Ca4Li5Al3 (P2/m) was studied in LDA (remark: doubtful: it includes the strain energy of another functional's geometry), where its energy of mixing ΔE_mix (reference states: CaAl2 and CaLi2, both in space group Fd-3m) equals -18.87 meV atom⁻¹.